DFT results

formula; symmetry; theory; E_f [eV atom⁻¹]
Sr2Ir2Ge2B; C2/m; r²SCAN; -0.75
RaPdCl5; Immm; r2SCAN+rVV10; -1.67
Ca3Pd3Ge2; Pnma; r²SCAN; -0.81
TlPSeS2; Immm; r2SCAN+rVV10; -0.36
Rb4Ge(P2S6)2; C2/c; r2SCAN+rVV10; -0.81
ScCu4ZnGa2; R-3m; r²SCAN; -0.20
Sr5Mg19Si12; P-62m; r²SCAN; -0.32
Ba12Ag6Au; R-3; r²SCAN; -0.20